SiGeAsP, atomically thin sheet by PBE → ionisation energy 5.6 eV
(0001)-oriented α-Ga₂O₃ surface (space group R3̄c), t_film = 11.2 Å by r2SCAN+D3(BJ) → ionisation energy 7.0 eV
orthorhombic tridymite (SiO₂) (space group C222₁), (110) surface plane, t_film = 8.7 Å by LDA → ionisation energy 8.6 eV [observed: SiO2 (amorphous): ionisation energy 9.4 eV]
(010)-oriented BaGa₂As₂ surface (space group P2₁/c), t_film = 10.1 Å by PBE → ionisation energy 4.0 eV
ordered WS₁.₅Se₀.₅ (space group P2/m), atomically thin sheet, 1 ML by MS2 (remark: doubtful) → ionisation energy 5.8 eV
(112̄0)-oriented RbScO₂ surface (space group R3̄m), t_film = 4.8 Å by PBE → ionisation energy 3.3 eV
(110)-oriented AgTaS₃ surface (space group Cmcm), t_film = 9.7 Å by r2SCAN → ionisation energy 5.6 eV
(100)-oriented Ga₃PAs₂ surface (space group Imm2), t_film = 7.9 Å by revPBE+D3(BJ) → ionisation energy 5.0 eV
(001)-oriented epsilon-FeSi surface (space group P2₁3), t_film = 4.4 Å by PBE (remark: doubtful) → ionisation energy 4.6 eV
(010)-oriented Zn₂SiO₄ surface (space group Pbam), t_film = 14.0 Å by PBE0 → ionisation energy 7.0 eV
InBr₃ (space group C2/m), atomically thin sheet, 1 ML by PBE+D3(BJ) → ionisation energy 7.3 eV
(100)-oriented In₂GaAs₃ surface (space group I4̄m2), t_film = 6.3 Å by PW91 → ionisation energy 4.9 eV
Ga2NAs (space group P3m1), (11-20) surface, 5.4 Å film by PBEsol → ionisation energy 5.1 eV
TlBiSeTe (space group R3m), (11-20) surface, 6.6 Å film by HSE06@PBE → ionisation energy 4.6 eV
(112̄0)-oriented MnZnS₂ surface (space group P3m1), t_film = 5.8 Å by HSE06 (remark: not the ground state) → ionisation energy 6.1 eV
CdPb₂Br₆, atomically thin sheet by WC → ionisation energy 6.9 eV
(110)-oriented rocksalt CsF surface (space group Fm3̄m), t_film = 17.1 Å by PBEsol → ionisation energy 5.2 eV
BiSbTe3 (space group R3m), sheet, 1 layer by r2SCAN+rVV10 (remark: doubtful) → ionisation energy 5.3 eV
Al3PN2 (space group Cmc21), (110) surface, 15.1 Å film by PBE+D3(BJ) → ionisation energy 5.8 eV
InGaSeTe (space group P3m1), atomically thin sheet, 4L by PBE+D3(BJ) (remark: doubtful) → ionisation energy 4.6 eV
(110)-oriented chalcopyrite Ga₀.₅Al₀.₅P surface, t_film = 3.9 Å by PBE → ionisation energy 5.9 eV
(112̄0)-oriented TlBiSe₂ surface (space group R3̄m), t_film = 8.6 Å by PBE → ionisation energy 4.7 eV
ordered InTe₀.₅S₀.₅, atomically thin sheet by PBEsol (remark: doubtful) → ionisation energy 5.1 eV
ordered Sn₀.₇₅Ge₀.₂₅C, atomically thin sheet by PBE → ionisation energy 4.6 eV